First-principles data

With r²SCAN+rVV10//rev-vdW-DF2, we obtain for OC(O)CCO* on Ir(100) (remark: the same calculation in rev-vdW-DF2 missed its lab check) a formation energy referenced to gas-phase H2O, CH4 and H2 of 4.96 eV.